Computed values

r2SCAN+rVV10, without spin-orbit coupling, at 300 K predicts that hexagonal RbNbS$_{2}$ in P6$_{3}$/mmc has an electron DOS mass of 2.57 mₑ and a density of states effective mass of holes m$_{dh}$ of 0.48 mₑ.